Calculated properties

r²SCAN+rVV10 predicts that triclinic NaNbBr3Cl5 in P1 has a density of 3.14 g/cm³, an energy above competing phases of 29 meV/atom and a cohesive energy of 3.16 eV/atom.
When Cs2TeI6 (Fm-3m) is measured, the density is 4.7 g/cm³ (cubic). r²SCAN+rVV10 gives Cs2TeI6 in Fm-3m a density of 4.81 g/cm³, an energy above competing phases of -81 meV/atom and a cohesive energy of 2.37 eV/atom.
r2SCAN predicts that tetragonal SrMg4Sn3 in P4/mmm has a density of 4.12 g/cm³, a cohesive energy of 2.71 eV/atom and a states at Fermi level of 0.113 per eV per atom.
r²SCAN+rVV10 gives NaICl4 in I4/mcm a density of 2.99 g/cm³, an energy above competing phases of -5 meV/atom and a cohesive energy of 2.26 eV/atom.
r²SCAN+rVV10 gives Tl2PbMo2O8 in R-3m a density of 7.01 g/cm³, an energy above competing phases of 27 meV/atom and a cohesive energy of 5.08 eV/atom.
Experimentally, NaHg2 (P6/mmm) has a density of 9.96 g/cm³ (modified AlB2 type, X-ray density from lattice parameters). r2SCAN gives hexagonal NaHg2 in P6/mmm a density of 9.67 g/cm³, an energy above competing phases of -19 meV/atom, a cohesive energy of 0.94 eV/atom and a states at Fermi level of 0.32 per eV per atom.
r2SCAN predicts that trigonal Y2ThRh9H3 in P-3m1 has a density of 10.88 g/cm³, an energy above competing phases of 25 meV/atom, a cohesive energy of 5.23 eV/atom and a states at Fermi level of 0.61 per eV per atom.
r2SCAN gives trigonal LaAlSi2 in P-3m1 a density of 4.25 g/cm³, an energy above competing phases of -2 meV/atom, a cohesive energy of 4.78 eV/atom and a states at Fermi level of 0.28 per eV per atom.
r2SCAN gives tetragonal MgGa2SiN4 in I-42m a density of 4.70 g/cm³, an energy above competing phases of 29 meV/atom and a cohesive energy of 4.88 eV/atom.
r2SCAN gives tetragonal Zr4PtCu in I422 a density of 8.79 g/cm³, an energy above competing phases of -2 meV/atom, a cohesive energy of 5.87 eV/atom and a states at Fermi level of 0.91 per eV per atom.
r2SCAN predicts that TaMoS4 in Pmm2 has a density of 5.19 g/cm³, an energy above competing phases of 30 meV/atom, a cohesive energy of 5.30 eV/atom and a states at Fermi level of 0.36 per eV per atom.
r2SCAN predicts that MgAu5 in P-62m has a density of 16.02 g/cm³, an energy above competing phases of 20 meV/atom, a cohesive energy of 3.40 eV/atom and a states at Fermi level of 0.26 per eV per atom.
r²SCAN+rVV10 gives orthorhombic BiBrF2 in Aem2 a density of 6.49 g/cm³, an energy above competing phases of 261 meV/atom and a cohesive energy of 3.24 eV/atom.
r2SCAN predicts that orthorhombic KNa2 in Imma has a density of 0.93 g/cm³, a cohesive energy of 0.97 eV/atom and a states at Fermi level of 0.554 per eV per atom.
r2SCAN gives RbKGe2I6 in R3 a density of 3.87 g/cm³, an energy above competing phases of 18 meV/atom and a cohesive energy of 2.55 eV/atom.
r²SCAN+rVV10 gives monoclinic Sc4NI5 in C2/m a density of 5.06 g/cm³, an energy above competing phases of 48 meV/atom, a cohesive energy of 4.25 eV/atom and a states at Fermi level of 0.18 per eV per atom.
r2SCAN gives rhombohedral LuGaF6 in R-3 a density of 5.14 g/cm³, an energy above competing phases of 27 meV/atom and a cohesive energy of 5.18 eV/atom.
r2SCAN gives orthorhombic Ca4Ga3Si5 in Fmm2 a density of 3.35 g/cm³, a cohesive energy of 3.83 eV/atom and a states at Fermi level of 0.322 per eV per atom.
r²SCAN+rVV10 gives chalcopyrite InAlAs2 in I-42d a density of 4.81 g/cm³, an energy above competing phases of 0 meV/atom and a cohesive energy of 3.61 eV/atom.
r2SCAN predicts that cubic Nb6PbSn in Pm-3 has a density of 9.70 g/cm³, an energy above competing phases of 12 meV/atom, a cohesive energy of 5.68 eV/atom and a states at Fermi level of 1.36 per eV per atom.
r2SCAN gives hexagonal LaAgSi in P-6m2 a density of 6.39 g/cm³, an energy above competing phases of 41 meV/atom and a states at Fermi level of 0.50 per eV per atom.
r2SCAN predicts that Sr2Zr(CN2)4 in Pmna has a density of 2.86 g/cm³, an energy above competing phases of 20 meV/atom and a cohesive energy of 6.01 eV/atom.
PBEsol gives Y2C in R-3m a density of 4.71 g/cm³ and a states at Fermi level of 0.63 per eV per atom.
r2SCAN gives rhombohedral ZnAlSbTe in R3m a density of 4.88 g/cm³ and a cohesive energy of 2.88 eV/atom.
r2SCAN gives hexagonal Ca2Zn6Ge3 in P-62m a density of 5.59 g/cm³, an energy above competing phases of -9 meV/atom, a cohesive energy of 2.61 eV/atom and a states at Fermi level of 0.18 per eV per atom.
r2SCAN gives AgHS in R3m a density of 4.50 g/cm³, an energy above competing phases of 31 meV/atom and a cohesive energy of 2.84 eV/atom.
As measured, TlPd3O4 (Fm-3m) has a density of 8.74 g/cm³ (cubic). r2SCAN gives cubic TlPd3O4 in Fm-3m a density of 8.77 g/cm³, an energy above competing phases of -94 meV/atom and a cohesive energy of 3.95 eV/atom.
r2SCAN predicts that hexagonal Mg5Hg3Sb in P63/mcm has a density of 7.09 g/cm³, an energy above competing phases of 140 meV/atom, a cohesive energy of 1.55 eV/atom and a states at Fermi level of 0.28 per eV per atom.
r2SCAN gives tetragonal SrVHO2 in P4/mmm a density of 5.04 g/cm³, an energy above competing phases of -46 meV/atom and a cohesive energy of 5.18 eV/atom.
Experiment gives BaBr2 (Pnma) a density of 4.78 g/cm³ (298 K) and a cohesive energy of 275.8 kcal/mol. r²SCAN+rVV10 predicts that orthorhombic barium dibromide has a density of 4.90 g/cm³, an energy above competing phases of -834 meV/atom and a cohesive energy of 4.29 eV/atom.
r2SCAN gives cubic RbBaNi2H6 in Fm-3m a density of 5.14 g/cm³, an energy above competing phases of 144 meV/atom, a cohesive energy of 2.82 eV/atom and a states at Fermi level of 0.14 per eV per atom.
r2SCAN predicts that orthorhombic Tl2SeS2 in Imm2 has a density of 6.55 g/cm³, an energy above competing phases of 53 meV/atom and a cohesive energy of 2.76 eV/atom.